Relaxed structures from a DFT study of interstitial H near the interface of Hf0.5Zr0.5O2/SiO2 on Si(001)

They can include metastable forms and reference structures, such as a clean host or a free molecule. Learned potentials proposed many of the starting structures, and made any amorphous part.

A periodic cell (H5Hf17O130Si122Zr16, charge +1), relaxed in r2SCAN:
290
Lattice="10.8885 0 0 0 10.8885 0 1.0861 -0.355 38.0228" pbc="T T T"
O 2.853 2.741 0.124
O 8.32 8.121 0.181
Si 4.027 3.871 0.292
Si 9.457 9.284 0.263
Si 1.594 1.742 0.417
Si 2.005 7.063 0.39
Si 4.106 9.394 0.405
Si 7.206 6.98 0.501
Si 7.512 1.812 0.567
Si 9.187 3.59 0.593
Si 0.243 8.168 1.54
Si 2.834 0.062 1.602
Si 5.676 2.798 1.647
Si 8.486 0.035 1.712
Si 3.032 5.477 1.727
Si 5.637 8.209 1.735
Si 0.106 2.781 1.846
Si 8.32 5.397 1.791
Si 4.276 1.391 2.966
Si 9.792 6.81 2.992
Si 1.537 9.548 2.991
Si 7.037 9.587 3.041
Si 6.935 4.118 3.15
Si 1.563 4.171 3.069
Si 4.352 6.819 3.126
Si 9.791 1.31 3.187
Si 5.635 0.044 4.375
Si 8.356 2.723 4.431
Si 2.936 2.752 4.368
Si 0.222 5.508 4.435
Si 2.92 8.206 4.378
Si 8.411 8.182 4.361
Si 0.267 -0.034 4.485
Si 5.658 5.482 4.527
Si 1.616 1.388 5.781
Si 6.989 1.381 5.771
Si 4.262 4.095 5.791
Si 9.74 4.108 5.765
Si 1.578 6.864 5.774
Si 7.068 6.852 5.797
Si 9.744 9.515 5.785
Si 4.293 9.56 5.754
Si 8.373 0.018 7.098
Si 0.224 2.747 7.119
Si 5.647 2.745 7.13
Si 2.924 5.49 7.12
Si 5.671 8.208 7.125
Si 2.961 0.034 7.152
Si 8.404 5.468 7.155
Si 0.216 8.178 7.154
Si 4.326 1.393 8.517
Si 9.728 1.379 8.463
Si 1.576 4.133 8.473
Si 7.01 4.1 8.487
Si 4.304 6.827 8.48
Si 9.758 6.826 8.528
Si 1.581 9.546 8.493
Si 7.039 9.568 8.485
Si 11.069 0.002 9.819
Si 8.361 2.725 9.839
Si 2.965 2.804 9.822
Si 5.659 5.466 9.848
Si 5.706 0.034 9.86
Si 11.121 5.463 9.868
Si 2.963 8.196 9.851
Si 8.38 8.207 9.858
Si 1.576 1.401 11.064
Si 9.709 4.104 11.172
Si 1.601 6.835 11.216
Si 6.999 6.85 11.196
Si 4.368 9.544 11.197
Si 7.041 1.371 11.27
Si 4.325 4.125 11.256
Si 9.718 9.561 11.255
Si 2.985 0.107 12.391
Si 11.077 2.677 12.426
Si 8.373 5.509 12.523
Si 5.687 2.744 12.628
Si 2.984 5.528 12.606
Si 5.691 8.184 12.639
Si 11.122 8.198 12.566
Si 8.341 -0.019 12.69
Si 1.545 4.058 13.712
Si 1.688 9.624 13.731
Si 4.297 1.334 13.923
Si 9.796 1.348 13.922
Si 7.046 4.164 13.936
Si 9.741 6.848 13.921
Si 4.276 6.907 14.076
Si 7.011 9.5 14.149
Si 0.57 0.199 15.145
Si 2.635 2.524 15.061
Si 8.736 3.04 15.119
Si 10.954 5.22 15.054
Si 3.299 8.785 15.206
Si 5.105 10.419 15.232
Si 5.905 5.734 15.301
Si 8.237 7.867 15.454
O 1.582 1.396 15.617
O 9.855 4.125 15.668
O 7.068 6.775 15.791
H 0.844 5.857 16.142
O 8.063 2.338 16.437
O 3.075 3.317 16.418
O 11.196 10.252 16.543
H 5.372 -0.042 16.639
O 5.276 5.199 16.713
O 2.508 8.665 16.678
O 8.899 8.144 16.952
Si 1.289 9.367 17.5
Si 2.566 3.405 17.944
Si 7.901 2.705 17.985
O 1.062 4.046 18.027
O 10 5.946 17.971
O 6.432 3.36 18.223
Si 5.333 4.56 18.174
Si 9.792 7.539 18.167
O 11.242 8.248 18.202
O 9.231 3.505 18.47
O 2.54 1.941 18.603
Si 10.498 4.536 18.599
O 3.814 4.199 18.652
O 1.946 10.271 18.674
O 7.791 1.325 18.812
O 5.943 5.565 19.303
Si 1.951 0.762 19.511
O 9.057 7.782 19.631
O 11.285 1.167 19.875
O 6.685 10.089 19.93
Si 7.545 0.541 20.164
O 10.737 4.758 20.181
Si 6.383 5.175 20.816
O 8.976 0.275 20.869
O 2.81 0.618 20.867
O 7.834 4.544 21.119
Si 10.372 1.032 21.177
H 6.192 2.178 21.154
Si 9.267 8.006 21.225
Hf 6.062 8.737 21.223
O 6.83 1.477 21.365
O 5.283 4.099 21.434
O 6.336 6.636 21.532
O 10.399 9.014 21.621
O 3.34 5.801 21.654
Zr 9.783 4.507 21.827
O 4.204 8.292 21.936
O 10.063 2.443 21.983
O 7.892 8.524 22.002
O 9.405 6.608 22.089
O 1.624 7.772 22.127
O 2.765 3.225 22.165
Si 3.882 4.374 22.204
O 11.164 0.35 22.417
Si 3.067 7.211 22.375
O 5.742 10.129 22.576
Hf 3.002 1.139 22.761
O 4.849 1.767 23.203
O 11.321 4.862 23.185
Zr 0.747 9.265 23.157
Zr 7.614 6.632 23.342
O 2.68 10.047 23.385
Hf 6.512 0.872 23.598
O 6.448 5.028 23.83
O 1.546 1.931 23.863
O 3.856 4.599 23.861
O 8.325 1.939 23.983
O 8.856 4.872 23.953
O 3.362 7.199 24.044
Hf 10.418 1.613 24.059
O 5.914 7.613 24.114
Zr 4.516 9.174 24.071
Hf 1.862 3.901 24.257
O 11.478 7.856 24.672
O 10.617 -0.213 24.805
Zr 10.411 6.031 24.803
O 8.725 7.449 24.831
Zr 7.458 3.636 25.036
Hf 5.027 5.958 25.028
O 6.132 10.235 24.975
O 3.647 0.675 25.324
O 10.924 3.177 25.337
O 6.361 1.801 25.468
O 1.389 5.542 25.525
O 2.649 3.158 26.026
O 5.563 4.138 25.976
Hf 2.139 7.383 26.039
O 3.674 8.842 25.966
Zr 4.494 2.352 26.265
O 6.702 6.279 26.37
O 3.755 6.123 26.572
O 8.577 9.723 26.585
O 9.775 6.011 26.687
O 7.951 3.712 26.945
Hf 8.288 7.564 26.852
O 1.214 9.145 26.91
Zr 2.983 10.507 26.926
Hf 10.47 10.47 26.856
Zr 6.733 10.567 26.884
O 1.404 0.832 26.982
O 9.881 1.503 27.073
Hf 0.885 2.764 27.232
O 4.792 0.672 27.552
O 6.463 8.748 27.675
Zr 6.457 4.874 27.925
O 1.836 6.917 28.09
O 7.32 1.072 28.237
O 4.954 3.285 28.23
O 9.895 7.922 28.163
O 10.353 3.94 28.287
O 2.243 3.77 28.433
Hf 8.848 2.509 28.47
Zr 3.228 5.541 28.566
O 7.972 6.136 28.604
Hf 9.908 5.869 28.876
O 5.163 6.286 28.932
O 2.748 9.684 28.939
O 10.558 10.36 28.944
Zr 11.661 8.544 29.069
Zr 5.654 1.694 29.383
O 0.875 1.894 29.457
O 7.247 3.442 29.48
Hf 5.727 8.235 29.513
O 5.428 10.417 29.854
O 3.711 1.455 29.975
O 11.075 6.93 30.212
Hf 2.345 2.935 30.32
O 9.218 1.886 30.358
O 2.945 5.073 30.465
O 7.334 8.121 30.492
Hf 3.549 10.315 30.605
Zr 10.855 0.506 30.693
O 9.513 4.7 30.814
O 4.338 8.398 30.958
O 0.889 9.377 30.983
O 5.795 2.531 31.352
Zr 7.885 3.269 31.512
O 1.953 0.867 31.697
O 1.017 3.706 31.715
Si 10.544 4.52 32.041
Si 7.687 8.398 32.049
O 3.448 3.341 32.197
O 7.044 4.98 32.157
O 9.157 7.853 32.294
Hf 11.15 7.87 32.253
O 9.856 0.133 32.403
O 2.366 7.212 32.368
O 7.454 9.96 32.362
Si 4.8 2.598 32.645
Zr 2.486 5.177 32.586
O 7.753 1.707 32.711
O 11.191 5.822 32.728
O 3.199 9.835 32.767
O 6.474 7.619 32.895
Si 8.367 0.252 33.024
O 4.266 1.106 33.02
Si 2.748 0.477 33.092
O 9.726 3.598 33.135
O 4.707 5.955 33.065
Hf 4.034 7.951 33.074
Si 6.354 5.957 33.214
O 5.422 3.341 33.951
O 11.178 8.734 34.024
O 1.917 0.77 34.407
O 2.407 5.218 34.535
O 8.191 0.064 34.636
O 7.176 5.832 34.609
Si 9.96 3.437 34.805
O 3.383 7.633 34.916
O 11.488 2.879 35.127
O 8.761 2.506 35.314
O 9.24 7.474 35.319
O 3.46 2.563 35.406
O 9.626 4.914 35.355
Si 1.937 1.959 35.529
Si 5.087 2.823 35.484
Si 10.729 8.159 35.46
O 6.168 1.591 35.627
Si 8.479 6.064 35.57
Si 2.412 6.476 35.561
Si 7.777 1.252 35.657
O 11.793 6.997 35.828
O 5.421 3.845 36.705
O 10.79 9.254 36.682
O 1.852 1.281 36.993
O 2.851 5.905 37.011
O 8.151 0.798 37.147
O 7.867 5.998 37.068
H 5.838 9.605 37.211
H 10.753 3.652 37.281
O 4.111 7.9 37.951

A periodic cell (H5Hf17O130Si122Zr16, charge +1), relaxed in r2SCAN:
290
Lattice="10.8885 0 0 0 10.8885 0 1.0861 -0.355 38.0228" pbc="T T T"
O 2.86 2.738 0.116
O 8.329 8.116 0.178
Si 4.037 3.866 0.283
Si 9.467 9.277 0.263
Si 1.603 1.738 0.412
Si 2.016 7.059 0.387
Si 4.114 9.393 0.406
Si 7.216 6.974 0.5
Si 7.522 1.808 0.565
Si 9.195 3.588 0.592
Si 0.254 8.164 1.541
Si 2.843 0.061 1.604
Si 5.685 2.795 1.644
Si 8.496 0.032 1.712
Si 3.043 5.474 1.723
Si 5.646 8.206 1.734
Si 0.116 2.778 1.843
Si 8.33 5.394 1.794
Si 4.285 1.391 2.968
Si 9.801 6.808 2.996
Si 1.545 9.547 2.994
Si 7.046 9.585 3.041
Si 1.573 4.17 3.068
Si 4.36 6.818 3.126
Si 9.8 1.31 3.187
Si 6.942 4.116 3.152
Si 5.645 0.045 4.378
Si 8.366 2.722 4.434
Si 2.945 2.754 4.371
Si 0.232 5.508 4.438
Si 2.93 8.206 4.381
Si 8.42 8.183 4.364
Si 0.275 -0.033 4.489
Si 5.666 5.483 4.53
Si 1.624 1.391 5.785
Si 6.998 1.382 5.776
Si 4.269 4.099 5.797
Si 9.749 4.11 5.77
Si 1.586 6.865 5.779
Si 7.076 6.855 5.802
Si 9.752 9.518 5.79
Si 4.301 9.562 5.759
Si 8.381 0.02 7.108
Si 0.233 2.751 7.127
Si 5.657 2.751 7.135
Si 2.931 5.493 7.13
Si 5.68 8.213 7.133
Si 2.971 0.039 7.157
Si 8.413 5.472 7.161
Si 0.225 8.182 7.16
Si 4.334 1.402 8.522
Si 9.736 1.385 8.472
Si 1.582 4.138 8.487
Si 7.019 4.106 8.496
Si 4.312 6.833 8.489
Si 9.765 6.832 8.536
Si 1.589 9.552 8.499
Si 7.045 9.573 8.498
Si 11.078 0.009 9.829
Si 2.976 2.81 9.834
Si 5.713 0.048 9.87
Si 8.371 2.733 9.85
Si 5.669 5.473 9.857
Si 11.125 5.47 9.883
Si 2.971 8.205 9.857
Si 8.389 8.21 9.872
Si 1.586 1.408 11.076
Si 9.713 4.111 11.192
Si 1.608 6.847 11.224
Si 7.007 6.853 11.213
Si 4.371 9.561 11.204
Si 7.049 1.385 11.284
Si 4.336 4.134 11.27
Si 9.727 9.568 11.265
Si 2.987 0.114 12.412
Si 11.094 2.688 12.44
Si 5.696 2.757 12.649
Si 2.992 5.544 12.614
Si 8.369 5.506 12.552
Si 5.699 8.207 12.638
Si 11.133 8.209 12.579
Si 8.352 -0.007 12.698
Si 1.561 4.073 13.729
Si 1.688 9.636 13.762
Si 4.304 1.344 13.938
Si 9.812 1.357 13.929
Si 9.75 6.855 13.928
Si 7.04 4.17 13.99
Si 4.278 6.944 14.069
Si 7.019 9.515 14.155
Si 2.651 2.541 15.084
Si 8.753 3.035 15.141
Si 10.962 5.23 15.067
Si 0.578 0.217 15.18
Si 3.302 8.805 15.237
Si 5.116 10.432 15.248
Si 5.89 5.785 15.314
Si 8.253 7.884 15.455
O 1.591 1.42 15.631
O 9.865 4.134 15.683
O 7.084 6.794 15.797
H 0.851 5.865 16.157
O 3.091 3.318 16.45
O 8.142 2.286 16.466
O 11.226 10.296 16.597
H 5.392 -0.025 16.651
O 5.182 5.36 16.726
O 2.518 8.692 16.715
O 8.928 8.169 16.945
Si 1.314 9.406 17.555
Si 7.888 2.764 17.973
Si 2.585 3.418 17.977
O 6.448 3.495 18.048
O 10.026 5.982 17.993
O 1.069 4.042 18.056
Si 5.316 4.651 18.153
Si 9.797 7.577 18.182
O 11.242 8.299 18.252
O 9.227 3.539 18.483
Si 10.506 4.559 18.611
O 2.607 1.967 18.669
O 3.819 4.25 18.665
O 1.997 10.295 18.732
O 7.635 1.456 18.881
O 5.949 5.602 19.311
Si 2.023 0.785 19.581
O 9.006 7.824 19.619
O 11.357 1.201 19.914
O 6.616 10.16 20.021
Si 7.509 0.595 20.198
O 10.734 4.785 20.196
O 9.003 0.293 20.726
Si 6.386 5.217 20.823
O 2.862 0.645 20.957
Si 10.365 1.049 21.149
O 7.799 4.476 21.111
Si 9.212 8.046 21.213
Hf 6.011 8.813 21.326
H 6.941 2.464 21.367
O 6.846 1.497 21.47
O 5.281 4.175 21.46
O 6.392 6.692 21.517
O 10.392 8.998 21.594
O 3.294 5.815 21.675
Zr 9.773 4.527 21.83
O 4.166 8.298 21.949
O 10.042 2.459 21.951
O 7.874 8.623 22.046
O 9.321 6.625 22.051
O 2.835 3.202 22.226
Si 3.89 4.413 22.229
O 1.576 7.746 22.165
O 11.04 0.323 22.426
Si 3.035 7.226 22.405
O 5.523 10.298 22.607
Hf 3.143 1.125 22.862
O 11.321 4.843 23.185
Zr 0.703 9.26 23.162
Zr 7.608 6.691 23.374
O 2.608 10.025 23.366
O 4.921 1.986 23.57
Hf 6.532 0.887 23.682
O 1.571 1.865 23.811
O 6.465 5.072 23.814
O 3.837 4.667 23.878
Hf 10.424 1.587 24.032
O 8.339 1.973 23.96
O 8.866 4.893 23.963
O 3.344 7.237 24.078
O 5.889 7.66 24.085
Hf 1.872 3.864 24.238
Zr 4.446 9.241 24.16
O 11.482 7.835 24.701
O 10.607 -0.224 24.813
Zr 10.429 6.019 24.822
O 8.751 7.467 24.854
Zr 7.492 3.655 25.023
Hf 5.035 5.976 25.011
O 6.233 10.174 24.963
O 3.742 0.437 25.189
O 10.971 3.132 25.32
O 1.407 5.496 25.534
O 6.539 1.693 25.621
O 5.596 4.086 25.896
O 2.704 3.052 25.968
Hf 2.147 7.345 26.047
Zr 4.564 2.28 26.107
O 3.706 8.778 26.059
O 6.718 6.257 26.346
O 3.773 6.065 26.566
O 8.614 9.715 26.613
O 9.793 5.994 26.696
O 1.454 0.801 26.934
O 7.991 3.722 26.932
Hf 8.299 7.561 26.87
O 1.234 9.12 26.926
Hf 10.501 10.454 26.859
Zr 6.783 10.575 26.879
Zr 3.003 10.46 26.969
O 9.926 1.489 27.092
Hf 0.919 2.733 27.225
O 4.784 0.671 27.493
O 6.5 8.723 27.661
Zr 6.471 4.855 27.894
O 4.988 3.266 28.149
O 1.865 6.896 28.1
O 9.909 7.899 28.177
O 7.351 1.052 28.271
O 10.389 3.923 28.28
O 2.283 3.74 28.4
Hf 8.871 2.503 28.466
Zr 3.256 5.515 28.557
O 7.979 6.12 28.596
Hf 9.917 5.845 28.88
O 5.185 6.267 28.921
O 10.583 10.342 28.942
O 2.753 9.677 28.957
Zr 11.67 8.516 29.081
Zr 5.662 1.718 29.335
O 0.904 1.865 29.425
O 7.257 3.434 29.463
Hf 5.757 8.218 29.494
O 5.444 10.399 29.8
O 3.733 1.446 29.958
O 11.09 6.898 30.214
Hf 2.359 2.915 30.304
O 9.251 1.891 30.354
O 2.962 5.034 30.456
O 7.358 8.107 30.486
Hf 3.6 10.308 30.604
Zr 10.873 0.491 30.688
O 9.518 4.686 30.807
O 4.371 8.389 30.95
O 11.76 9.352 30.991
O 5.8 2.531 31.326
Zr 7.89 3.253 31.501
O 1.967 0.848 31.681
O 1.021 3.681 31.694
Si 10.553 4.497 32.03
Si 7.699 8.377 32.046
O 3.448 3.312 32.197
O 7.06 4.963 32.156
O 9.165 7.826 32.3
Hf 11.156 7.845 32.258
O 9.861 0.125 32.392
O 2.38 7.187 32.35
O 7.464 9.939 32.361
Si 4.812 2.579 32.626
Zr 2.494 5.152 32.58
O 7.75 1.687 32.693
O 11.204 5.793 32.725
O 3.209 9.814 32.755
O 6.482 7.599 32.888
Si 8.373 0.238 33.016
O 4.285 1.077 32.985
Si 2.761 0.457 33.077
O 9.735 3.576 33.126
O 4.719 5.932 33.058
Hf 4.046 7.928 33.061
Si 6.366 5.938 33.211
O 5.435 3.315 33.936
O 11.19 8.718 34.023
O 1.935 0.757 34.394
O 2.42 5.205 34.528
O 8.203 0.055 34.629
O 7.186 5.818 34.608
Si 9.971 3.423 34.797
O 3.393 7.62 34.903
O 11.498 2.862 35.116
O 8.769 2.495 35.305
O 9.637 4.901 35.344
O 9.252 7.46 35.319
O 3.473 2.547 35.392
Si 1.95 1.944 35.519
Si 5.099 2.808 35.473
Si 10.741 8.145 35.461
O 6.179 1.576 35.621
Si 8.491 6.049 35.568
Si 2.425 6.463 35.555
Si 7.788 1.24 35.653
O 11.806 6.982 35.824
O 5.432 3.832 36.693
O 10.803 9.241 36.681
O 1.865 1.27 36.985
O 2.867 5.9 37.006
O 8.164 0.791 37.143
O 7.883 5.985 37.068
H 5.846 9.605 37.214
H 10.758 3.65 37.279
O 4.118 7.9 37.948

A periodic cell (H5Hf17O130Si122Zr16, charge +1), relaxed in r2SCAN:
290
Lattice="10.8885 0 0 0 10.8885 0 1.0861 -0.355 38.0228" pbc="T T T"
O 2.866 2.738 0.117
O 8.337 8.117 0.182
Si 4.042 3.867 0.283
Si 9.47 9.283 0.267
Si 1.606 1.741 0.412
Si 2.022 7.067 0.393
Si 4.125 9.398 0.415
Si 7.219 6.98 0.501
Si 7.525 1.811 0.574
Si 9.2 3.589 0.599
Si 0.258 8.167 1.545
Si 2.847 0.064 1.608
Si 8.499 0.033 1.719
Si 5.688 2.797 1.65
Si 3.047 5.474 1.724
Si 5.653 8.208 1.743
Si 0.121 2.777 1.849
Si 8.332 5.395 1.796
Si 4.291 1.389 2.974
Si 9.806 6.806 2.998
Si 1.553 9.546 2.999
Si 1.581 4.167 3.072
Si 4.367 6.814 3.129
Si 7.054 9.583 3.051
Si 9.807 1.306 3.192
Si 6.949 4.115 3.156
Si 5.651 0.04 4.384
Si 2.952 2.749 4.378
Si 8.372 2.718 4.439
Si 0.238 5.503 4.442
Si 2.936 8.201 4.385
Si 8.428 8.178 4.371
Si 0.282 -0.038 4.494
Si 5.672 5.479 4.535
Si 1.632 1.383 5.792
Si 7.007 1.375 5.782
Si 4.279 4.092 5.802
Si 9.758 4.103 5.776
Si 7.084 6.847 5.807
Si 1.595 6.858 5.783
Si 9.762 9.51 5.796
Si 4.309 9.553 5.764
Si 8.39 0.01 7.114
Si 0.24 2.74 7.133
Si 5.666 2.742 7.141
Si 2.939 5.484 7.134
Si 5.688 8.202 7.139
Si 2.977 0.028 7.163
Si 8.42 5.461 7.167
Si 0.234 8.173 7.166
Si 4.343 1.39 8.525
Si 9.745 1.372 8.48
Si 1.592 4.126 8.491
Si 7.031 4.092 8.505
Si 4.323 6.818 8.495
Si 9.774 6.82 8.54
Si 1.599 9.538 8.508
Si 7.057 9.558 8.503
Si 11.086 -0.007 9.837
Si 2.985 2.796 9.838
Si 5.726 0.036 9.868
Si 8.383 2.718 9.863
Si 5.679 5.456 9.867
Si 11.131 5.454 9.885
Si 2.981 8.186 9.864
Si 8.398 8.192 9.879
Si 1.594 1.395 11.081
Si 9.728 4.096 11.205
Si 1.615 6.823 11.228
Si 7.024 6.828 11.225
Si 4.389 9.545 11.197
Si 7.057 1.366 11.293
Si 4.348 4.111 11.278
Si 9.734 9.55 11.274
Si 3.003 0.096 12.399
Si 11.107 2.675 12.456
Si 2.997 5.514 12.617
Si 8.381 5.477 12.575
Si 5.718 8.196 12.634
Si 11.139 8.184 12.581
Si 8.359 -0.026 12.709
Si 5.708 2.735 12.665
Si 1.702 9.618 13.739
Si 1.58 4.044 13.761
Si 4.314 1.309 13.939
Si 9.814 1.346 13.938
Si 9.767 6.83 13.945
Si 7.056 4.131 14.021
Si 4.291 6.926 14.041
Si 7.035 9.491 14.172
Si 2.666 2.489 15.103
Si 10.976 5.204 15.091
Si 0.581 0.188 15.153
Si 8.768 2.998 15.202
Si 3.304 8.767 15.213
Si 5.896 5.774 15.292
Si 5.119 10.397 15.255
Si 8.271 7.854 15.479
O 1.597 1.374 15.656
O 9.88 4.112 15.713
O 7.092 6.769 15.798
H 0.866 5.842 16.178
O 8.206 2.243 16.544
O 3.142 3.228 16.482
O 11.194 10.223 16.538
H 5.381 -0.056 16.659
O 5.145 5.372 16.691
O 2.49 8.615 16.672
O 8.938 8.107 16.978
Si 1.301 9.364 17.5
Si 7.924 2.757 18.044
Si 2.652 3.406 17.999
O 6.534 3.589 18.001
O 10.088 5.949 18.035
O 1.128 3.998 18.082
Si 5.367 4.698 18.122
Si 9.817 7.539 18.22
O 11.247 8.299 18.278
O 9.295 3.502 18.544
O 2.034 10.322 18.591
O 3.88 4.268 18.67
Si 10.568 4.528 18.656
O 2.756 2.012 18.826
O 7.547 1.527 18.998
O 5.991 5.69 19.254
Si 2.079 0.727 19.544
O 9.026 7.762 19.659
O 11.453 1.224 19.88
O 6.678 10.123 19.987
O 10.838 4.773 20.235
Si 7.558 0.583 20.287
O 9.135 0.254 20.552
H 3.288 2.815 20.626
Si 6.48 5.287 20.744
O 2.9 0.453 20.908
O 7.93 4.65 21.025
Si 10.427 1.034 21.088
Si 9.212 8.043 21.248
Hf 6.014 8.829 21.288
O 5.415 4.247 21.406
O 6.426 6.73 21.495
O 3.184 3.007 21.576
O 3.271 5.736 21.641
O 10.396 9.009 21.587
O 7.059 1.26 21.661
Zr 9.803 4.52 21.83
O 10.081 2.441 21.901
O 4.178 8.201 21.959
Si 3.977 4.358 22.085
O 9.377 6.656 22.14
O 7.868 8.639 22.059
O 1.562 7.666 22.181
O 11.149 0.327 22.37
Si 3.027 7.146 22.398
O 5.419 10.258 22.591
Hf 3.144 0.949 22.82
Zr 0.7 9.222 23.148
O 11.329 4.835 23.254
O 2.607 9.918 23.316
Zr 7.578 6.638 23.355
Hf 6.601 0.839 23.542
O 4.889 1.887 23.557
O 1.712 2.086 23.562
O 3.757 4.375 23.726
O 6.444 4.992 23.808
Hf 10.502 1.606 23.956
O 8.473 1.955 24.033
O 8.853 4.89 23.963
O 3.338 7.079 24.071
O 5.869 7.574 24.108
Zr 4.474 9.144 24.15
Hf 1.811 3.952 24.465
O 11.487 7.849 24.725
O 10.699 -0.189 24.787
Zr 10.367 6.095 24.804
O 8.694 7.491 24.835
O 6.212 10.146 24.922
Zr 7.515 3.602 25.046
Hf 5.026 5.867 25.01
O 3.635 0.35 25.08
O 11.029 3.012 25.362
O 6.58 1.674 25.531
Zr 4.521 2.169 25.731
O 1.285 5.513 25.669
O 5.556 3.998 25.91
O 2.708 3.015 26.058
Hf 2.154 7.336 26.099
O 3.708 8.755 26.056
O 6.661 6.262 26.336
O 3.733 5.977 26.528
O 8.618 9.758 26.558
O 9.7 5.995 26.663
Zr 6.813 -0.245 26.809
Hf 10.521 10.445 26.841
O 1.458 0.769 26.945
Hf 8.262 7.596 26.855
O 1.261 9.116 26.93
O 7.961 3.741 26.951
Zr 3.015 10.462 26.975
O 9.922 1.456 27.166
Hf 0.913 2.686 27.334
O 4.719 0.857 27.361
O 6.511 8.797 27.619
Zr 6.473 4.926 27.942
O 1.948 6.923 28.133
O 9.937 7.915 28.101
O 7.261 1.144 28.231
O 10.351 3.933 28.274
Hf 8.845 2.512 28.473
O 4.886 3.66 28.476
O 2.203 3.789 28.45
Zr 3.352 5.477 28.594
O 7.971 6.196 28.611
Hf 9.903 5.864 28.853
O 5.198 6.415 28.898
O 10.596 10.331 28.93
O 2.755 9.718 28.957
Zr 11.691 8.514 29.072
Zr 5.59 1.89 29.273
O 0.9 1.868 29.424
O 7.27 3.481 29.474
Hf 5.764 8.338 29.473
O 5.403 10.472 29.707
O 3.712 1.501 29.941
O 11.056 6.917 30.192
Hf 2.341 2.957 30.324
O 9.238 1.883 30.35
O 2.943 5.079 30.483
O 7.369 8.201 30.462
Hf 3.604 10.362 30.601
Zr 10.863 0.482 30.679
O 9.515 4.696 30.808
O 4.403 8.473 30.968
O 11.762 9.361 30.984
O 5.806 2.528 31.319
Zr 7.891 3.262 31.508
O 1.953 0.874 31.674
O 1.013 3.697 31.72
Si 10.545 4.522 32.037
Si 7.693 8.412 32.034
O 3.458 3.343 32.191
O 7.048 4.968 32.158
O 2.38 7.214 32.343
O 9.156 7.854 32.289
Hf 11.147 7.868 32.256
O 9.854 0.119 32.384
O 7.445 9.963 32.388
Si 4.813 2.59 32.616
Zr 2.495 5.18 32.591
O 7.761 1.708 32.714
O 11.199 5.822 32.721
O 3.18 9.836 32.759
O 6.481 7.612 32.858
Si 8.374 0.253 33.026
O 4.268 1.09 32.959
Si 2.741 0.478 33.073
O 9.727 3.604 33.136
O 4.713 5.958 33.062
Hf 4.041 7.96 33.054
Si 6.361 5.961 33.203
O 5.436 3.315 33.932
O 11.183 8.736 34.022
O 1.92 0.786 34.39
O 2.417 5.229 34.538
O 8.225 0.071 34.641
O 7.183 5.847 34.601
Si 9.967 3.447 34.806
O 3.392 7.647 34.902
O 11.497 2.889 35.125
O 8.77 2.516 35.321
O 9.248 7.482 35.322
O 3.475 2.558 35.392
O 9.633 4.925 35.353
Si 1.947 1.966 35.521
Si 5.102 2.812 35.471
Si 10.738 8.165 35.463
O 6.183 1.581 35.62
Si 8.484 6.073 35.568
Si 2.428 6.491 35.559
Si 7.795 1.254 35.661
O 11.807 7.008 35.83
O 5.436 3.834 36.693
O 10.799 9.259 36.686
O 1.866 1.284 36.985
O 2.87 5.919 37.007
O 7.874 6.004 37.066
O 8.165 0.801 37.151
H 5.859 9.61 37.223
H 10.763 3.648 37.286
O 4.129 7.905 37.958
